r²SCAN gives Sr5V3O12Cl [P63/m] a bulk modulus K of 62 GPa.
r²SCAN gives AuScO$_2$ [R-3m, #166] a bulk modulus K of 150 GPa.
r²SCAN gives TiGa$_2$ [I4$_1$/amd, #141] a bulk modulus K of 117 GPa.
r²SCAN gives praseodymium copper germanide (PrCu₂Ge₂) [I4/mmm, no. 139] a bulk modulus K of 106 GPa.
r2SCAN+rVV10 predicts that AuSb2 [P-3m1] has a bulk modulus K of 75 GPa.
r²SCAN gives Hf$_5$TiN$_6$ [C2/m, #12] a bulk modulus K of 278 GPa.
r²SCAN predicts that Sr$_2$PdAl$_7$ [P-4m2, #115] has a bulk modulus K of 64 GPa.
r²SCAN gives SrNi$_2$In [P6$_3$/mmc, #194] a bulk modulus K of 63 GPa.
r²SCAN predicts that NiAs-type vanadium phosphide [P6$_3$/mmc, #194] has a bulk modulus K of 123 GPa.
r²SCAN gives Y$_2$Pt$_4$CuAl$_3$ [P-4m2, #115] a bulk modulus K of 141 GPa.
r²SCAN gives SrIrPdGaSn [P4/nmm] a bulk modulus K of 102 GPa.
r²SCAN predicts that Ba$_2$RhIrN$_2$ [Pmmm, #47] has a bulk modulus K of 106 GPa.
r²SCAN gives V$_2$Mo$_2$Al [C2/m, #12] a bulk modulus K of 192 GPa.
r²SCAN gives Li$_3$LaBi$_2$ [P-3m1, #164] a bulk modulus K of 39 GPa.
r²SCAN gives Ag$_3$RhF$_6$ [P2$_1$/c, #14] a bulk modulus K of 60 GPa.
r²SCAN gives LaMnAl$_3$ [Pm-3m, #221] a bulk modulus K of 67 GPa.
r²SCAN gives Sr$_5$Nb$_4$O$_{15}$ [P-3m1, #164] a bulk modulus K of 132 GPa.
r²SCAN predicts that CaHf$_2$TeO$_8$ [Cmmm, #65] has a bulk modulus K of 189 GPa.
r²SCAN predicts that MgPtSbO6 [P-31c] has a bulk modulus K of 136 GPa.
r²SCAN gives Ta$_5$Nb$_7$ [Cmmm, #65] a bulk modulus K of 187 GPa.
r²SCAN gives TaNbFe2B2 [Amm2] a bulk modulus K of 233 GPa.
r²SCAN predicts that TbRhO3 [Pnma] has a bulk modulus K of 209 GPa.
r²SCAN predicts that Zr$_5$SiBi$_3$ [P6$_3$/mcm, #193] has a bulk modulus K of 109 GPa.
r2SCAN+rVV10 gives CrSbSe3 [Pnma] a bulk modulus K of 42 GPa.